Q: What does DFT (PBEsol) give for Ag6Rh2ScMg7 (No. 107)?
A: The volume is 17.1 Å³ per atom.